tetragonal ordered TiIn$_{0.2}$Al$_{0.8}$ [P4/mmm, No. 123] | DFT (r2SCAN) | E$_f$: -0.40 eV atom⁻¹
rhombohedral Y$_5$Hf$_3$N$_8$ [R$\bar{3}$m, No. 166] | r²SCAN+rVV10 | E$_f$: -2.06 eV atom⁻¹
tetragonal MoO(SO$_4$) [P4/n, No. 85] | hybrid DFT (HSE06) | E$_f$: -1.51 eV atom⁻¹
Gd2AgO4 [Cmce] | DFT (r2SCAN) | E$_f$: -2.72 eV atom⁻¹
Co7Pt [Fm-3m] | DFT (r2SCAN) | E$_f$: -0.01 eV atom⁻¹
tetragonal UMn$_4$Al$_8$ [I4/mmm, No. 139] | DFT (r2SCAN) | E$_f$: -0.31 eV atom⁻¹
monoclinic Ba$_{24}$Sc$_{23}$InO$_{60}$ [Pm, No. 6] | DFT (r2SCAN) | E$_f$: -3.38 eV atom⁻¹
cubic NbTc$_2$As [Fm$\bar{3}$m, No. 225] | DFT (r2SCAN) | E$_f$: -0.23 eV atom⁻¹
monoclinic Ca$_4$PdCu$_3$ [Pm, No. 6] | DFT (r2SCAN) | E$_f$: -0.27 eV atom⁻¹
Nd2MgTiO6 [P21/c] | DFT (r2SCAN) | E$_f$: -3.54 eV atom⁻¹
Mg2Ga5 [I4/mmm] | DFT (r2SCAN) | E$_f$: -0.14 eV atom⁻¹ [measured: formation enthalpy = -69.3 kJ/mol (referred to solid Mg and solid Ga)]
rhombohedral MnGe$_2$Se$_4$ [R$\bar{3}$m, No. 166] | r²SCAN+rVV10 | E$_f$: -0.43 eV atom⁻¹
Ba16CrGe16Si15 [R3] | DFT (r2SCAN) | E$_f$: -0.48 eV atom⁻¹
orthorhombic TmBiO$_3$ [Ibca, No. 73] | DFT (r2SCAN) | E$_f$: -2.57 eV atom⁻¹
Hf5MoSi4 [P4/m] | DFT (r2SCAN) | E$_f$: -0.83 eV atom⁻¹
monoclinic Al$_8$As$_7$N [C2, No. 5], spin polarisation off | r²SCAN+rVV10 | E$_f$: -0.65 eV atom⁻¹
monoclinic HfVO$_4$ [P2/c, No. 13] | r²SCANh | E$_f$: -3.26 eV atom⁻¹
Pt3In2 [P63/mmc] | r²SCAN+rVV10 | E$_f$: -0.57 eV atom⁻¹
CaCeReH6 [F-43m] | DFT (r2SCAN) | E$_f$: -0.61 eV atom⁻¹
pavonite (AgBi$_3$S$_5$) | r²SCAN+rVV10 | E$_f$: -0.40 eV atom⁻¹ [measured: formation enthalpy = -323.4 kJ/mol, or -0.3724 eV/atom (298 K, EMF)]
L-SbOF [Pnma, No. 62] | r²SCAN+rVV10 | E$_f$: -1.94 eV atom⁻¹
GaAlAsP [I212121] | r²SCAN+rVV10 | E$_f$: -0.56 eV atom⁻¹
trigonal PdAu$_2$Te$_6$ [P$\bar{3}$1m, No. 162] | r²SCAN+rVV10 | E$_f$: -0.16 eV atom⁻¹
MgZnO2 [R-3m] | hybrid DFT (HSE06) | E$_f$: -2.11 eV atom⁻¹
Ho3Fe2Ni7 [R-3m] | DFT (r2SCAN) | E$_f$: -0.35 eV atom⁻¹
monoclinic BaGeO$_3$ [P2$_1$/c, No. 14] | DFT (r2SCAN) | E$_f$: -2.48 eV atom⁻¹
rhombohedral MgGa$_2$As$_2$ [R$\bar{3}$m, No. 166] | DFT (r2SCAN) | E$_f$: -0.42 eV atom⁻¹
Nd2Fe12P7 [P-6] | DFT (r2SCAN) | E$_f$: -0.51 eV atom⁻¹
Rb5NdO4 [Pbca] | DFT (r2SCAN) | E$_f$: -1.75 eV atom⁻¹
tetragonal ordered Cd$_{0.5}$Zn$_{0.5}$S [P$\bar{4}$m2, No. 115] | r²SCAN+rVV10 | E$_f$: -0.86 eV atom⁻¹
tetragonal YCu$_2$Sb$_2$ [P4/nmm, No. 129] | DFT (r2SCAN) | E$_f$: -0.35 eV atom⁻¹
AuTi5N4 [R-3m] | DFT (r2SCAN) | E$_f$: -1.65 eV atom⁻¹